DFT results

We ran HSE06+D3 on methane (space group C2/c) (at 8 GPa) and found that its longest H–neighbour distance in the first coordination sphere is 1.081 Å and its volume change is -37.60 %.
We ran r²SCAN on Rb4HCl3 (space group Cmmm) (at 6 GPa) and found that its longest H–neighbour distance in the first coordination sphere is 2.880 Å and its volume change is -20.70 %.
When Na3HF2 (space group Immm) (under uniaxial strain of +1.6% in the [001] direction) is calculated with r²SCAN, the longest H–neighbour distance in the first coordination sphere is 2.371 Å and the average transverse strain is -0.341 %.
We ran rVV10 on TlTeH (space group P-1) (under biaxial strain of +1.6% in the (100) plane) and found that its longest H–neighbour distance in the first coordination sphere is 0.753 Å.
We ran GGA-PBEsol on KCuH2 (space group C2/m) (under uniaxial strain of +2% in the [001] direction) and found that its longest H–neighbour distance in the first coordination sphere is 1.699 Å and its average transverse strain is -0.218 %.
When CuC2NH2Br (space group P-1) (-2.4% biaxial strain in the (010) plane) is calculated with r2SCAN+D3(BJ), the longest H–neighbour distance in the first coordination sphere is 1.083 Å.
When CsSnH (space group Ama2) is calculated with HSE, the longest H–neighbour distance in the first coordination sphere is 1.798 Å.